Computed values

* monoclinic MoP2 (C2/m, monoclinic): r2SCAN centre of the filled Mo d states -3.52 eV
* tetragonal Mo3P (I-42m, tetragonal): r2SCAN centre of the filled Mo d states -2.96 eV